DFT results

formula & functional & remark & ΔE$_r$ (each adsorbed species calculated separately) [eV] \\
\hline
elementary step CF$_3$C(O)CHC(CF)O* + * → CC(O)CHC(CF$_3$)O* + F* on Ru(0001) & r²SCAN+rVV10//rev-vdW-DF2 & not checked against measurements & -0.93 \\